PtGe2 (space group Fm-3m), on the lattice of PtSn2 by DFT-r2SCAN => nearest-neighbor distance averaged over all atoms 2.808 Å, Ge-site bond length averaged over the 4 nearest neighbours 2.808 Å
GaN (gallium nitride), +2.25% shear strain between [1-100] and [11-20] by DFT-HSE06 => nearest-neighbor distance averaged over all atoms 1.941 Å, shortest N–neighbor distance in the first coordination shell 1.941 Å, longest N–neighbour distance in the first coordination sphere 1.953 Å
NbAs (niobium arsenide) (space group No. 109), +5.4% shear strain between [100] and [001] by DFT-r2SCAN => nearest-neighbor distance averaged over all atoms 2.601 Å, shortest As–neighbor distance in the first coordination shell 2.584 Å, longest As–neighbour distance in the first coordination sphere 2.666 Å
HfV2S4Se2 (space group P-3m1), on the lattice of TiV2S4Se2 by rVV10 => nearest-neighbor distance averaged over all atoms 2.455 Å, Hf-site bond length averaged over the 6 nearest neighbours 2.510 Å